DFT results

r2SCAN+U predicts that Ni2Ge3O8 [No. 166] has a computed least direct gap of 3.78 eV.